Hf2Br3Cl3 (Cm), +2% biaxial strain in the (001) plane, other dimensions held | PBE+D3(BJ) | DOS within ~0.2 eV of EF 0.702 states/eV per atom | strain energy 4.852 meV per atom | mean in-plane stress σ∥ (positive = tensile) 1.498 GPa
trigonal TaWS2Se2 (P3m1, No. 156), 2 GPa | PBE+D3(BJ) | DOS within ~0.2 eV of EF 0.433 states/eV per atom
L11 PtPd (R-3m, No. 166), biaxially strained by -1% in the (0001) plane | MS2 | DOS within ~0.2 eV of EF 1.665 states/eV per atom | avg. Fermi velocity vF 3.682 10⁵ m/s | strain energy 3.661 meV per atom | mean in-plane stress σ∥ (positive = tensile) -3.796 GPa
orthorhombic PtNiAgCu5 (Pmm2, No. 25) | PBE | DOS within ~0.2 eV of EF 0.487 states/eV per atom
orthorhombic ZrNiSi4 (Amm2, No. 38), 4 GPa | PBEsol | DOS within ~0.2 eV of EF 0.513 states/eV per atom
cubic Li3Ag (Fm-3m, No. 225) | PBEsol | DOS within ~0.2 eV of EF 0.374 states/eV per atom | avg. Fermi velocity vF 7.470 10⁵ m/s | Hill shear modulus 8.28 GPa | E_Hill 22.62 GPa | relative total energy (P63/mmc phase taken as zero) -5.74 meV per atom | ν_VRH 0.367
trigonal Ti2HfCN2 (P-3m1, No. 164), fixed Ti2VCN2 cell | MS2 | DOS within ~0.2 eV of EF 0.292 states/eV per atom
hexagonal HfZrN2 (P-6m2, No. 187), +3.6% [0001] uniaxial strain | PBEsol | DOS within ~0.2 eV of EF 0.322 states/eV per atom | strain energy 22.97 meV per atom | uniaxial tensile stress (negative in compression) 17.06 GPa
trigonal TiS2 (P-3m1, No. 164), +1.5% [11-20] uniaxial strain | WC (remark: doubtful) | DOS within ~0.2 eV of EF 0.184 states/eV per atom
orthorhombic TiGeSi (Fdd2, No. 43) | LDA | DOS within ~0.2 eV of EF 0.352 states/eV per atom
cubic KHgCl3 (Pm-3m, No. 221) | PBEsol | DOS within ~0.2 eV of EF 0.088 states/eV per atom
monoclinic FeCo2Ni (C2/m, No. 12), +3% [010] uniaxial strain | r2SCAN+rVV10 | DOS within ~0.2 eV of EF 0.845 states/eV per atom | avg. Fermi velocity vF 3.169 10⁵ m/s | spin polarization P close to the Fermi level -68.61 % | largest single-site spin moment (m_max) 2.904 Bohr magnetons | strain energy 7.278 meV per atom | uniaxial tensile stress (negative in compression) 6.258 GPa